alpha-Al2O3, Cu_i–Mg_Al complex, charge +1, spin 1/2, about C1 symmetry, nucleus: Cu with 6 O at 1.94 to 2.09 Å, 1 Mg at 2.20 Å and 1 Al at 2.26 Å, part of the defect and with the most spin by r2SCAN on HSE06 geometries → net spin on the atom (in its Voronoi cell) 0.632 electrons
monoclinic O2Zr [P2_1/c, monoclinic], V_O–Nb_Zr complex, charge -2, spin 1/2, on the O site with 4 Zr at a mean 2.21 Å, about C1 symmetry, nucleus: Zr with 6 O at 2.08 to 2.26 Å, 3.2 Å from the atom with the most spin by HSE06 → net spin on the atom (in its Voronoi cell) -0.014 electrons, net s spin on the atom (in its PAW sphere) -0.005 electrons, net p spin on the atom (in its PAW sphere) -0.001 electrons, net d spin on the atom (in its PAW sphere) -0.009 electrons
diamond cubic Si, Mn_i–Au_Si complex, charge -1, spin 5/2, about C3v symmetry, nucleus: Au with 4 Si at 2.33 to 2.43 Å and 1 Mn at 2.52 Å, part of the defect, 2.52 Å from the atom with the most spin by r2SCAN on HSE06 geometries (remark: sensitive to the k-mesh) → net spin on the atom (in its Voronoi cell) 0.055 electrons
diamond-cubic Ge [Fd-3m], C on Ge's site next to N on Ge's site, at the measured lattice, charge -2, spin 1/2, about C1 symmetry, nucleus: Ge with 4 Ge at 2.45 to 2.54 Å, 5.61 Å from the atom with the most spin by HSE06 (remark: probably depends on the cell's size) → net spin on the atom (in its Voronoi cell) 0.068 electrons, net s spin on the atom (in its PAW sphere) 0.008 electrons, net p spin on the atom (in its PAW sphere) 0.032 electrons, net d spin on the atom (in its PAW sphere) 0.001 electrons
4H-CSi, Cl_C–Be_Si complex, 4H polytype, charge 0, spin 1/2, on the hexagonal site of C and the quasi-cubic site of Si, about C1 symmetry, nucleus: Cl with 3 Si at 2.21 to 2.50 Å and 1 Be at 2.23 Å, part of the defect, 2.5 Å from the atom with the most spin by HSE06 → net spin on the atom (in its Voronoi cell) 0.020 electrons, net s spin on the atom (in its PAW sphere) 0.005 electrons, net p spin on the atom (in its PAW sphere) 0.007 electrons, net d spin on the atom (in its PAW sphere) 0.002 electrons
rutile GeO2, Cr_Ge, charge 0, spin 1, about D2h symmetry, nucleus: Ge with 6 O at 1.86 to 1.91 Å, 2.87 Å from the atom with the most spin, mean of 2 alike by PBEsol on HSE06 geometries → net spin on the atom (in its Voronoi cell) 0.011 electrons
monoclinic HfO2 [P2_1/c, monoclinic], Ta_Hf–Al_Hf complex, charge +1, spin 1/2, about C1 symmetry, nucleus: Hf with 7 O at 2.03 to 2.28 Å, 2.28 Å from the atom with the most spin by HSE06 (remark: a lower, rearranged state exists) → net spin on the atom (in its Voronoi cell) -0.011 electrons, net p spin on the atom (in its PAW sphere) -0.001 electrons, net d spin on the atom (in its PAW sphere) -0.010 electrons
c-In2O3, Ag_In, charge +1, spin 1/2, on the In site with 6 O at a mean 2.18 Å, about Ci symmetry, nucleus: In with 6 O at 2.12 to 2.26 Å, 3.37 Å from the atom with the most spin, mean of 2 alike by r2SCAN on HSE06 geometries → net spin on the atom (in its Voronoi cell) -0.002 electrons
rutile TiO2 [P42/mnm], Re on Ti's site, charge 0, spin 3/2, about D2h symmetry, nucleus: Re with 6 O at 2.00 Å, part of the defect and with the most spin by PBEsol on HSE06 geometries → net spin on the atom (in its Voronoi cell) 1.774 electrons
zinc-blende AsGa, V_As–C_As complex, charge -1, spin 1/2, about C1 symmetry, nucleus: Ga with 3 As at 2.48 to 2.49 Å, with the most spin by DD-PBE0 on HSE06 geometries (remark: this charge is never the stable one) → net spin on the atom (in its Voronoi cell) 0.359 electrons
HfO4Zr [Pc, monoclinic], Y_Zr–Ga_Hf complex, polar orthorhombic phase, Hf and Zr in alternate (001) planes, charge -1, spin 1/2, about C1 symmetry, nucleus: O with 2 Hf at 2.03 to 2.23 Å and 1 Zr at 2.18 Å, 2.51 Å from the atom with the most spin by r2SCAN on HSE06 geometries (remark: this charge is never the stable one) → net spin on the atom (in its Voronoi cell) 0.136 electrons
cubic C [Fd-3m, cubic], Cd_C, charge -1, spin 1/2, about C3v symmetry, nucleus: C with 4 C at 1.52 to 1.55 Å, 2.29 Å from the atom with the most spin, mean of 3 alike by r2SCAN on HSE06 geometries → net spin on the atom (in its Voronoi cell) 0.035 electrons
cubic Y2O3 [Ia-3], Al on Y's site next to Si on Y's site, charge 0, spin 1/2, on the Y site with 6 O at a mean 2.28 Å and the Y site with 6 O at a mean 2.28 Å, about C1 symmetry, nucleus: O with 4 Y at 2.22 to 2.30 Å, 4.18 Å from the atom with the most spin by r2SCAN on HSE06 geometries (remark: this charge is never the stable one) → net spin on the atom (in its Voronoi cell) 0.059 electrons
wurtzite GaN, Mn_Ga–F_N complex, charge +1, spin 5/2, about Cs symmetry, nucleus: Mn with 3 N at 2.02 to 2.03 Å and 1 F at 2.29 Å, part of the defect and with the most spin by PBEsol on HSE06 geometries → net spin on the atom (in its Voronoi cell) 4.384 electrons
HfSiO4 [I41/amd], P on Si's site next to Ti on Hf's site, charge -2, spin 1/2, about C1 symmetry, nucleus: Ti with 7 O at 2.05 to 2.55 Å, part of the defect and with the most spin by PBEsol on HSE06 geometries → net spin on the atom (in its Voronoi cell) 0.896 electrons
cubic GaP, Cd_Ga–Cd_Ga complex, charge -1, spin 1/2, about C2v symmetry, nucleus: P with 4 Ga at 2.35 to 2.36 Å, 6.61 Å from the atom with the most spin, mean of 4 alike by r2SCAN on HSE06 geometries → net spin on the atom (in its Voronoi cell) 0.014 electrons